Calculated properties

- YFeCrSi2 [I-4m2], (100) surface, 5.8 Å film: PBEsol calculated energy gap 0.0 eV
- Rb5H3Cl2 [C2/m], (010) surface, 8.7 Å film: HSE12s (remark: doubtful: the cells may differ in a second way, such as a distortion that only some of them made, so their differences needn't come from the stated change) calculated energy gap 3.5 eV
- Pb2CdSeTe2 [C2/m], (110) surface, 12.5 Å film: HSE06 calculated energy gap 1.5 eV
- CrMn3Te8 [R-3m]: HSE03 calculated energy gap 0.0 eV